Calculated properties

Task: estimate the DFT (LDA) result for a nanosheet of tetragonal PdAs2 (I4/mmm) (3-layer slab) (remark: doubtful).
Answer: density of states within about 0.2 eV of the Fermi energy 0.409 states/eV per atom

Q: What does DFT-PBEsol give for monoclinic MoW2Si6 (C2/m) (remark: doubtful)?
A: The density of states within about 0.2 eV of the Fermi energy is 0.089 states/eV per atom.

Q: What does DFT-PBEsol give for the (110) surface of Li2AgPb (F-43m) (7.0 Å film)?
A: The density of states within about 0.2 eV of the Fermi energy is 0.438 states/eV per atom.

Q: What does optB86b-vdW give for the (110) surface of PdIn (Pm-3m) (11.5 Å film)?
A: The density of states within about 0.2 eV of the Fermi energy is 0.433 states/eV per atom.

Task: estimate the DFT-PBE result for a (110)-oriented surface of cubic PtMnSb (F-43m) (11.0 Å thick).
Answer: density of states within about 0.2 eV of the Fermi energy 0.415 states/eV per atom, spin polarization around the Fermi energy 38.59 % and largest local spin magnetic moment μ_spin 3.907 μ_B

Task: estimate the DFT-PBE result for a (110)-oriented surface of tetragonal WNi (P4/mmm) (9.4 Å thick).
Answer: density of states within about 0.2 eV of the Fermi energy 0.898 states/eV per atom

Q: What does DFT-PBE give for a (001)-oriented surface of orthorhombic ZrSi2 (Cmcm) (5.5 Å thick)?
A: The density of states within about 0.2 eV of the Fermi energy is 0.519 states/eV per atom.

Q: What does DFT (LDA) give for AlCu (R-3m)?
A: The density of states within about 0.2 eV of the Fermi energy is 0.308 states/eV per atom and the average Fermi velocity is 9.692 10⁵ m/s.

Q: What does DFT-PBE give for a (11-20)-oriented surface of rhombohedral Pb2CGe (R3m) (8.2 Å thick) (remark: doubtful: the cells may differ in a second way, such as a distortion that only some of them made, so their differences needn't come from the stated change)?
A: The density of states within about 0.2 eV of the Fermi energy is 0.399 states/eV per atom.

Q: What does DFT-PBEsol give for a (001)-oriented surface of C54 TiGe2 (Fddd) (10.9 Å thick)?
A: The density of states within about 0.2 eV of the Fermi energy is 0.728 states/eV per atom.

Q: What does DFT (r2SCAN) give for a (100)-oriented surface of tetragonal Ni2B (I4/mcm) (9.8 Å thick)?
A: The density of states within about 0.2 eV of the Fermi energy is 0.679 states/eV per atom.

Q: What does r2SCAN+SOC give for the (0001) surface of C40 TaSi2 (P6222) (11.0 Å film)?
A: The density of states within about 0.2 eV of the Fermi energy is 0.666 states/eV per atom.